Simulation summary

NiCoPt2O6 (Cmmm) | hybrid DFT (HSE06) | maximum local magnetic moment 2.65 Bohr magnetons | volume magnetization μ0M 0.00 T | energy advantage of parallel spin alignment over the best alternative arrangement -1 meV per magnetic atom
FeBe3 (P6_3/mmc, no. 194) | DFT (r2SCAN) | maximum local magnetic moment 1.92 Bohr magnetons | volume magnetization μ0M 0.61 T | Fermi-level spin polarization magnitude 39 % | energy advantage of parallel spin alignment over the best alternative arrangement 40 meV per magnetic atom